First-principles data

* hafnium titanium selenide Hf₃TiSe₈, 2D form, in-plane uniaxial ε = +1%, ⊥ shortest lattice translation: rev-vdW-DF2 electron affinity χ 5.38 eV